1. Sr2AcTaO6 [P21/c]: DFT (r2SCAN) mean Bader charge (Sr) 1.61 e, mean Bader charge (Ac) 2.24 e, mean Bader charge (Ta) 3.01 e, mean Bader charge (O) -1.41 e
2. SiH3Te [P-1]: r2SCAN+rVV10 mean electron mass 0.09 m_e
3. AgTaSe$_3$ (silver tantalum selenide) [Cmcm]: DFT (r2SCAN) energy of formation -0.61 eV/atom
4. RbTlPbBr$_6$ (rubidium thallium lead bromide) [P312]: r2SCAN+rVV10 energy above hull 49 meV/atom, cohesive energy 2.72 eV/atom, density 4.69 g/cm³, formation energy with spin-orbit coupling -0.988 eV/atom